Al4P2AsSb (Pmm2); LDA; electron band mass 0.27 m₀
clinosafflorite (cobalt diarsenide); PBEsol+DMFT; largest long-lived d-shell local moment in the paramagnetic state 0.000 μB; max. instantaneous d moment 1.349 μB
K2CdCl2Br2 (I4/mmm); HSE06; calculated direct band gap 4.226 eV; Hill shear modulus 8.19 GPa; VRH Young's modulus 21.55 GPa; second-order elastic constant C11 37.72 GPa; second-order elastic constant C12 9.11 GPa; second-order elastic constant C13 12.08 GPa
ordered Hg0.25Cd0.75S (R3m); r2SCAN; density 5.412 g/cm³; mean nearest-neighbor separation 2.548 angstrom; lattice constant a 4.167 angstrom; length of lattice vector c 40.77 angstrom; Cd-site bond length averaged over the 4 nearest neighbours 2.547 angstrom
BeZn3S4 (beryllium zinc sulfide) (P-43m); PBEsol+D3(BJ); mean atomic volume 17.4 Å3/atom
Nb5Sn intermetallic (Cmmm); PBEsol+DMFT; largest long-lived d-shell local moment in the paramagnetic state 0.165 μB; max. instantaneous d moment 1.749 μB; quasiparticle mass enhancement 1.114
Cr3MnGa2 (P4mm); HSE06; E_f 0.76 eV atom⁻¹
Ba2YZrO6 (C2/m), -2.4% biaxial strain in the (001) plane; PBEsol (remark: without LO-TO splitting); highest optical phonon frequency at Γ 727 cm^-1
Au5AgAl intermetallic (P4/mmm); PBEsol (remark: doubtful); D(E) averaged from about 0.2 eV below to about 0.2 eV above EF 0.328 states/eV per atom
Sr2ZnAsBi (P2_1/m); PET-OMAD-S+D3(BJ) (machine-learned potential); softest optical mode frequency at q = 0 (negative if unstable) 33.22 cm^-1; Tr(κL)/3 at 300 K 1.460 W/mK; isotropic average of the lattice thermal conductivity tensor at 300 K in the absence of isotopic disorder 1.464 W/mK
Ba2Sr2CuPdO4Se2 (I-4m2); MACE-MPA-0 (machine-learned potential); K0 54 GPa
MgHgZnS3 (Pmm2); optB88-vdW (remark: doubtful: it includes the strain energy of another functional's geometry); E_f -0.92 eV atom⁻¹